{"compound": "TiW", "space_group": "Pm-3m", "system": "-1.2% strain applied along the [111] axis", "method": "RPBE", "average DOS within approximately ±0.2 eV of the Fermi level [states/eV per atom]": 1.718, "⟨vF⟩ [10⁵ m/s]": 4.334, "total energy per atom referenced to zero strain [meV per atom]": 1.203, "tension-positive uniaxial stress [GPa]": -1.718}
{"compound": "Mo3ReS6Se2", "space_group": "P3m1", "method": "GFN1-xTB (tight binding)", "remark": "doubtful: it relaxed to a cell whose proportions differ from the given one's by over 8%", "calculated band gap [eV]": 0.0}